Formula & System & Functional & Remark & Result \\
\hline
amorphous Ga$_{2}$O$_{3}$ & Ga atom (neighbours O at 1.84, 1.85, 1.89 and 1.91 Å; nearest metal Ga at 3.11 Å; 3.72 Å from the defect) at an O vacancy holding one H (charge 0; as H on metal; the missing O was bonded to 3 Ga; nearest metals Ga at 1.8 Å, Ga at 2.2 Å, Ga at 2.2 Å, Ga at 3.0 Å and Ga at 3.2 Å) & DFT-r2SCAN & not checked against measurements; a learned potential made the glass; this method's Ga and In couplings were 30 to 70% too small in two measured radicals; the isotropic part lacks core polarization; this form is never the stable one in HSE06 & isotropic average Tr(A)/3 of the ⁶⁹Ga hyperfine tensor 56.6 MHz; principal value of A(⁶⁹Ga) with the smallest magnitude 55.4 MHz; principal ⁶⁹Ga hyperfine coupling constant of intermediate magnitude 55.9 MHz; principal ⁶⁹Ga hyperfine coupling constant of largest magnitude 58.5 MHz \\
amorphous InGaZnO$_{4}$ cooled from the melt at 270 K/ps & Ga atom (neighbours O at 1.82, 1.86, 1.86 and 1.86 Å; nearest metal Zn at 2.97 Å; 4.38 Å from the defect) at an O vacancy (charge +1; the missing O was bonded to 2 In and 1 Zn; nearest metals Zn at 1.9 Å, In at 2.2 Å, In at 2.5 Å, Zn at 2.8 Å and Zn at 3.1 Å) & HSE06 on r²SCAN geometries & not checked against measurements; a learned potential made the glass; this method's Ga and In couplings were 30 to 70% too small in two measured radicals; the isotropic part lacks core polarization; this form is never the stable one in HSE06 & isotropic average Tr(A)/3 of the ⁶⁹Ga hyperfine tensor 39.2 MHz; principal value of A(⁶⁹Ga) with the smallest magnitude 36.8 MHz; principal ⁶⁹Ga hyperfine coupling constant of intermediate magnitude 37.2 MHz; principal ⁶⁹Ga hyperfine coupling constant of largest magnitude 43.7 MHz \\
amorphous ternary oxide containing gallium and zinc in a mole ratio of 5 to 1 & Ga atom (neighbours O at 1.87, 1.88, 1.89 and 1.89 Å; nearest metal Ga at 2.92 Å; 1.98 Å from the defect) at an O vacancy (charge +1; the missing O was bonded to 2 Ga and 1 Zn; nearest metals Ga at 1.9 Å, Ga at 2.0 Å, Zn at 2.5 Å, Ga at 3.0 Å and Ga at 3.2 Å) & HSE06 on r²SCAN geometries & not checked against measurements; a learned potential made the glass; this method's Ga and In couplings were 30 to 70% too small in two measured radicals; the isotropic part lacks core polarization; this form is never the stable one in HSE06 & isotropic average Tr(A)/3 of the ⁶⁹Ga hyperfine tensor 381 MHz; principal value of A(⁶⁹Ga) with the smallest magnitude 359 MHz; principal ⁶⁹Ga hyperfine coupling constant of intermediate magnitude 361 MHz; principal ⁶⁹Ga hyperfine coupling constant of largest magnitude 424 MHz \\
amorphous ternary oxide containing gallium and zinc in a mole ratio of 1 to 1 & Ga atom (neighbours O at 1.84, 1.90 and 1.91 Å; nearest metal Zn at 2.74 Å; 1.82 Å from the defect) with the most spin in its sphere at an O vacancy (charge +1; the missing O was bonded to 2 Ga and 1 Zn; nearest metals Zn at 1.5 Å, Ga at 1.8 Å, Ga at 3.0 Å, Ga at 3.1 Å and Ga at 3.3 Å) & HSE06 on r²SCAN geometries & not checked against measurements; a learned potential made the glass; this method's Ga and In couplings were 30 to 70% too small in two measured radicals; the isotropic part lacks core polarization; this form is never the stable one in HSE06 & isotropic average Tr(A)/3 of the ⁶⁹Ga hyperfine tensor 2324 MHz; principal value of A(⁶⁹Ga) with the smallest magnitude 2257 MHz; principal ⁶⁹Ga hyperfine coupling constant of intermediate magnitude 2259 MHz; principal ⁶⁹Ga hyperfine coupling constant of largest magnitude 2457 MHz \\
amorphous ternary oxide containing indium and gallium in a mole ratio of 1 to 5 & metal with the most spin at interstitial H (charge 0; with a neutral H atom or a hole on O) & LAK on r²SCAN geometries & not checked against measurements; a learned potential made the glass; the isotropic part lacks core polarization; such forms are almost never the stable ones; most sites aren't minima in HSE06 & isotropic ⁶⁹Ga hyperfine coupling (mean over 5 sites where that is Ga) -92.0 MHz; isotropic ⁶⁹Ga hyperfine coupling (lowest of 5 sites where that is Ga) -138 MHz; isotropic ⁶⁹Ga hyperfine coupling (highest of 5 sites where that is Ga) 16.0 MHz; scatter (1σ) of the isotropic ⁶⁹Ga hyperfine coupling (over 5 sites where that is Ga) 63.0 MHz \\